r²SCAN+rVV10 shifted to the HSE06 gap run on Cs₂PuI₄Br₂ (C2/m) finished: calculated excess of the optical onset over the energy gap = 0.20 eV, direct absorption onset at α = 10 μm⁻¹ = 2.22 eV, α at 589 nm (direct transitions only) = 4.9 per μm, ideal solar cell efficiency η (thickness L = 0.5 μm, direct absorption) = 25.4 %
r²SCAN shifted to the HSE06 gap + SOC run on LiAgBi₂S₄ (P2/m) finished: calculated excess of the optical onset over the energy gap = 0.71 eV, direct absorption onset at α = 10 μm⁻¹ = 1.79 eV, α at 589 nm (direct transitions only) = 28 per μm, ideal solar cell efficiency η (thickness L = 0.5 μm, direct absorption) = 12.6 %